First-principles data

Formula	Case	Method	Remark	Result
Si(100)-(2×1), with one H on each dimer atom versus amorphous SiO2 with 4.1 OH per nm²	initial uptake of bis(acetylacetonato)dicarbonylruthenium with no inhibitor, precursor at 10 Pa	transition-state theory on r²SCAN+rVV10 (no better than guessing on published processes)	this method missed its lab check on sticking probabilities; first steps on ideal surfaces, not a film's selectivity; one patch of a glass that a learned potential made; the limits are for a further step that takes 1 s or no time; the slab has a lower form; this approach missed its lab check on selectivity; uptake on H-terminated Si may be too low; uptake on SiO2 is rough	lower limit of log10 of the uptake rate on H-terminated Si over that on SiO2 (150 °C) -12.1; upper limit of log10 of the uptake rate on H-terminated Si over that on SiO2 (150 °C) -7.0
amorphous Si3N4 with 4.3 NH2 and 4.3 NH per nm²	reaction Ru(tmm)(CO)3 → Ru(tmm)(CO)2* + CO (Ru(tmm)(CO)3 = tricarbonyl(trimethylenemethane)ruthenium) at a full inhibitor layer of pinacolborane (bound by HBpin + H* → BC6H12O2* + H2; 1.7 per nm²), 1.16 nm² cell, gas at 10 Pa	transition-state theory on ωB97M-V//r²SCAN+rVV10	not checked against measurements; a spectator ligand has slipped on or left its metal; from a constrained structure, not a true saddle; its edge-sharing tetrahedra may be unusually reactive; one patch of a glass that a learned potential made; the constraint may raise the top; the slab has a lower form; with estimated vibrations	log10 of the net rate per site in s⁻¹, ignoring competing reactions (150 °C) -27.1; log10 of the net rate per site in s⁻¹, ignoring competing reactions (250 °C) -22.0; log10 of the net rate per site in s⁻¹, ignoring competing reactions (350 °C) -18.5
amorphous HfO2 with 6.7 OH per nm²	reaction O-H* + Hf(NMe2)4 → O-Hf(NMe2)3* + HNMe2 (Hf(NMe2)4 = tetrakis(dimethylamido)hafnium) at a full inhibitor layer of octylphosphonic acid (bound by OctPO3H2 + OH* → PC8H17O3* + H* + H2O; 5.0 per nm²), 1.19 nm² cell, gas at 10 Pa	transition-state theory on rev-vdW-DF2//r²SCAN+rVV10	not checked against measurements; from a constrained structure, not a true saddle; one patch of a glass that a learned potential made; the reference layer relaxed to a lower form; with estimated vibrations	log10 of the rate constant of the reaction from the adsorbed state in s⁻¹ (250 °C) -146.6
amorphous WO3 with 4.1 OH per nm² (a model of tungsten's native oxide), carrying the product of O-H* + Mo(MeCp)(CO)2(NO) → O-Mo(CO)2(NO)* + MeCpH	reaction Mo(CO)2(NO)* + H2 → Mo(CO)(NO)(H2)* + CO, 1.46 nm² cell	optB88-vdW//r²SCAN+rVV10	not checked against measurements; an approximate top, which may be no true saddle; one patch of a glass that a learned potential made; the precursor's own reaction is doubtful	transition-state energy (relative to the separated reactants) 1.11 eV
pristine W(110)	reaction [C4H9S]* + HfI4 → I* + [C4H9S]HfI3 at a full inhibitor layer of butanethiol (bound by BuSH → C4H9S* + ½ H2; 6.1 per nm²), in-plane cell area 1.48 nm²	optB88-vdW//r²SCAN+rVV10	not checked against measurements; an inhibitor lifts off the surface, over an unknown barrier; from a constrained structure, not a true saddle	transition-state energy (relative to the separated reactants) 3.40 eV; activation barrier (from the adsorbed state) 3.98 eV
pristine Cu(111)	TiBr4 adsorbed on a full inhibitor layer of butanethiol (bound by BuSH → C4H9S* + ½ H2; 6.1 per nm²), less one molecule per cell,, in-plane cell area 1.48 nm²	transition-state theory on optB88-vdW//r²SCAN+rVV10	not checked against measurements; with estimated vibrations	Arrhenius activation energy of molecular desorption (400 °C) 0.82 eV; log10 of the rate constant of molecular desorption in s⁻¹ (250 °C) 8.8; log10 of the rate constant of molecular desorption in s⁻¹ (400 °C) 10.6; log10 of the rate constant of molecular desorption in s⁻¹ (550 °C) 11.7
amorphous MoO3 with 4.1 OH per nm² (a model of molybdenum's native oxide), carrying the product of O-H* + MoCl5 → O-MoCl4* + HCl (with that O pulled off the surface)	reaction MoOCl4* + H2 → MoHOCl3* + HCl, in-plane cell area 1.46 nm²	optB88-vdW//r²SCAN+rVV10	not checked against measurements; one patch of a glass that a learned potential made; the precursor's own reaction is doubtful	reaction energy (from the separated reactants to the separated products) 0.85 eV
a-SiO<sub>2</sub> with a surface OH coverage of 4.1 per nm²	bis(ethylcyclopentadienyl)ruthenium adsorbed on a full inhibitor layer of (tert-butyl)(dimethylamino)dimethylsilane (bound by SiMe2(tBu)(NMe2) + H* → SiC6H15* + C2H7N; 2.1 per nm²), 1.45 nm² supercell, gas pressure 10 Pa	transition-state theory on optB88-vdW//r²SCAN+rVV10	not checked against measurements; one patch of a glass that a learned potential made; the slab has a lower form; with estimated vibrations	log10 of the equilibrium fractional coverage by the intact molecule, ignoring reactions (250 °C) -4.3
clean TiN(100)	Mo(CO)6 adsorbed on a full inhibitor layer of (dimethylamino)dimethyl(octyl)silane (bound by SiMe2(nOct)(NMe2) → SiC12H28N* + ½ H2; 1.1 per nm²), less one molecule per cell,, 1.78 nm² supercell, gas pressure 10 Pa	transition-state theory on optB88-vdW//r²SCAN+rVV10	not checked against measurements; its electronic state is in doubt; with estimated vibrations	log10 of the equilibrium fractional coverage by the intact molecule, ignoring reactions (250 °C) -0.1
pristine Mo(110)	reaction MoO2Cl2 → MoOCl2* + O* at a full inhibitor layer of 1-octanethiol (bound by OctSH → C8H17S* + ½ H2; 5.9 per nm²), less one molecule per cell,, in-plane cell area 1.54 nm²	rev-vdW-DF2//r²SCAN+rVV10	not checked against measurements; the inhibitors move aside, over an unknown barrier; the reference layer relaxed to a lower form	reaction energy (from the separated reactants to the adsorbed products) -3.50 eV
H-passivated Si(100)-2×1 with each dimer atom bonded to one H	bis(acetylacetonato)dioxomolybdenum adsorbed, in-plane cell area 2.36 nm²	transition-state theory on ωB97M-V//r²SCAN+rVV10	not checked against measurements	Arrhenius activation energy of molecular desorption (250 °C) 0.83 eV; log10 of the rate constant of molecular desorption in s⁻¹ (150 °C) 7.9; log10 of the rate constant of molecular desorption in s⁻¹ (250 °C) 9.8; log10 of the rate constant of molecular desorption in s⁻¹ (350 °C) 11.1; log10 of the rate constant of molecular desorption in s⁻¹ (450 °C) 11.9
bare Ru(0001)	reaction Ru(tmm)(CO)3 → C7H5O3Ru* + H* (by C-H scission; Ru(tmm)(CO)3 = tricarbonyl(trimethylenemethane)ruthenium) at a full inhibitor layer of hexafluoroacetylacetone (enol) (bound by Hhfac → C5HO2F6* + ½ H2; 2.5 per nm²), 1.57 nm² cell, gas at 10 Pa	transition-state theory on rev-vdW-DF2//r²SCAN+rVV10	not checked against measurements; the inhibitors move aside, over an unknown barrier; with estimated vibrations	Arrhenius activation energy of the reaction from the adsorbed state (250 °C) 1.41 eV; log10 of the rate constant of the reaction from the adsorbed state in s⁻¹ (250 °C) -1.2; log10 of the reverse rate constant in s⁻¹ (250 °C) 7.5; log10 of the reaction probability per collision (250 °C) -16.4
a-Al<sub>2</sub>O<sub>3</sub> with 7.2 F/nm²	tetrakis(ethylmethylamido)hafnium adsorbed, in-plane cell area 2.22 nm²	r²SCAN+rVV10	not checked against measurements; includes a rearrangement of the surface; one patch of a glass that a learned potential made; the slab has a lower form	molecular adsorption energy (negative if bound) -3.14 eV
bare Co(0001)	reaction Mo(NtBu)2(NMe2)2 → C12H29MoN4* + H* (by C-H scission; Mo(NtBu)2(NMe2)2 = bis(tert-butylimido)bis(dimethylamido)molybdenum), 1.47 nm² cell	r²SCAN+rVV10	-	C-H distance at the transition state (a bond that the reaction breaks) 1.57 Å; lower bound on the transition state's imaginary frequency 1017 cm-1
bare cubic TaN(100), distorted	tetrakis(dimethylamido)hafnium adsorbed on a full inhibitor layer of 3-hexyne (bound by hexyne → C6H9* + ½ H2; 3.2 per nm²), less one molecule per cell,, in-plane cell area 1.54 nm²	optB88-vdW//r²SCAN+rVV10	not checked against measurements; its electronic state is in doubt; the ideal slab's distortion is peculiar to this cell	molecular adsorption energy (negative if bound) -1.24 eV